Calculated properties

| Crystal | Space group | System | Theory | Result | measured |
|---|---|---|---|---|---|
| cubic Laves phase lanthanum dialuminide | Fd-3m | at 3 GPa | PBEsol | lattice constant a 7.958 Å; density 5.084 g/cm³; mean distance to the nearest neighbour 2.975 Å; shortest distance from La to its first shell of neighbours 3.299 Å; longest distance from La to its first shell of neighbours 3.446 Å; change in volume -3.821 % | LaAl2 (C15 (Cu2Mg type), Fd-3m) at ambient pressure: a = 8.16 Å; LaAl2 (Fd-3m) at ambient pressure: density = 4.74 g/cm³ (X-ray density) |
| rhombohedral ZnMgO₂ | R-3m | +0.8% biaxial strain in the (0001) plane | PBEsol | lattice constant a 3.031 Å; lattice constant c 14.55 Å; density 5.237 g/cm³; mean distance to the nearest neighbour 2.120 Å; shortest distance from Zn to its first shell of neighbours 2.148 Å; longest distance from Zn to its first shell of neighbours 2.148 Å | - |